Simulation summary

- Co2Sc3Si4(010) surface (C2/m, monoclinic), 7.8 Å thin film: vdW-DF3-opt2 density of states within about 0.2 eV of the Fermi level 0.906 states/eV per atom
- AlInLa (P-6m2, hexagonal): HSE06 hybrid DFT density of states within about 0.2 eV of the Fermi level 0.357 states/eV per atom, mean Fermi velocity 6.858 10⁵ m/s
- V(11-20) surface (Im-3m, cubic), 10.7 Å thin film: r2SCAN meta-GGA density of states within about 0.2 eV of the Fermi level 1.539 states/eV per atom
- AlNbRu2(110) surface (P4/mmm, tetragonal), 6.5 Å thin film: DFT (PBEsol) density of states within about 0.2 eV of the Fermi level 0.784 states/eV per atom
- HfNb2Se6 (C2/m, monoclinic): HSE06+D3(BJ) density of states within about 0.2 eV of the Fermi level 0.404 states/eV per atom
- Bi2NiPt(11-20) surface (P-3m1, trigonal), 8.5 Å thin film: DFT (PBEsol) density of states within about 0.2 eV of the Fermi level 0.580 states/eV per atom
- layered perovskite O4RuSr2(100) surface, 7.7 Å thin film: r2SCAN meta-GGA density of states within about 0.2 eV of the Fermi level 0.618 states/eV per atom
- Cu2MgZn4 (R-3m, rhombohedral): DFT (PBEsol) density of states within about 0.2 eV of the Fermi level 0.191 states/eV per atom
- C2PtU2(110) surface (I4/mmm, tetragonal), 9.8 Å thin film: DFT (PBEsol) density of states within about 0.2 eV of the Fermi level 1.902 states/eV per atom, spin polarisation near the Fermi level 73.01 %, largest spin moment on one atom 1.180 μB
- Au2BaGaSi (P4/nmm, tetragonal): r2SCAN+SOC density of states within about 0.2 eV of the Fermi level 0.422 states/eV per atom
- Ag2AuGaLa4 (R-3m, rhombohedral): r2SCAN+SOC density of states within about 0.2 eV of the Fermi level 0.789 states/eV per atom
- AuV2(001) surface (C2/m, monoclinic), 17.7 Å thin film: r2SCAN meta-GGA density of states within about 0.2 eV of the Fermi level 1.022 states/eV per atom
- Mo2RuV3(010) surface (Cmmm, orthorhombic), 19.2 Å thin film: DFT (PBEsol) density of states within about 0.2 eV of the Fermi level 0.717 states/eV per atom
- Ca2Mg2Cu, (11-20) film, about 8 Å thick (on the ordered crystal's own axes): HSE06 hybrid DFT density of states within about 0.2 eV of the Fermi level 0.695 states/eV per atom
- Ba6F2NO3(010) surface (C2/m, monoclinic), 17.6 Å thin film: vdW-DF-C09 density of states within about 0.2 eV of the Fermi level 0.252 states/eV per atom
- Zr3Ti2Ag (P4/mmm), (110) surface, 8.7 Å film: DFT (PBEsol) density of states within about 0.2 eV of the Fermi level 1.490 states/eV per atom